Calculated properties

| crystal | case | method | remark | infrared intensity (per cell, field normal to the surface) [km/mol] |
|---|---|---|---|---|
| α-cristobalite SiO2(101) surface with 4.9 NH2/nm² | band of the symmetric Si-C stretch of CH3 bonded to Si (mixed with the bend of NH bonded to two Si; one mode per cell) at the reacting site after the step N-H* + SiMe3(NMe2) → N-SiMe3* + HNMe2, cell area 1.6 nm² | rev-vdW-DF2 | not checked against measurements; one of several forms of this termination; the product may have lower forms; less sure, as it couples to atoms that were held | 0.2 |
| Si(100)-(2×1) with coadsorbed NH2 and H (one pair per dimer, all NH2 along one edge of the dimer row) | band of the wag of NH2 bonded to Si (mixed with the Si-N stretch of NH2 bonded to Si; the lower in wavenumber of 2 such; one mode per cell) at the reacting site after the step N-H* + MoO2Cl2 → N-MoO2Cl* + HCl, cell area 1.2 nm² | r2SCAN+rVV10 | not checked against measurements; this method's intensities are noisy on Si and Ge, and weak ones by twofold or more; the product may have lower forms | 59 |